Crystal & Space group & Functional & Computed bandgap energy [eV] \\
\hline
BaSr5O6 & P-62m & HSE06 & 4.33 \\